Simulation summary

ZrInAgTe3 (P21/m, monoclinic), (010) face, 6.1 Å thick / r²SCAN / vacuum work function: 4.9 eV
NiCoLa2N (P4/mmm, tetragonal), neutral point defect V_Ni, relative to the pure elements, supercell of 30 atoms / AM05 (remark: doubtful: it includes the strain energy of another functional's geometry) / defect formation enthalpy ΔHf: 0.1 eV
Ba3Ti2O6 (I4/mmm), (101) surface, 7.8 Å film / SevenNet-l3i5 (machine-learned potential) / surface energy: 0.6 J/m^2
TiZrThO6 (Cm, monoclinic), (010) face, 7.8 Å thick / r²SCAN+rVV10 / ionization potential: 6.4 eV